Q: What does DFT (PBEsol) give for CrSbO₄ (chromium antimonate) [No. 65]?
A: The volume is 10.8 Å³/atom.

Task: estimate the DFT (r2SCAN) result for Cu₂CdSiSe₂Te₂ [No. 42] (biaxial ε_∥ = -1.5%, (100) plane).
Answer: volume 24.7 Å³/atom

Q: What does DFT (PBEsol) give for Sr₃Y₂MoO₉ [No. 164]?
A: The volume is 14.7 Å³/atom.

Q: What does hybrid DFT (HSE06) give for Ba₄P₂S [No. 227]?
A: The volume is 42.0 Å³/atom.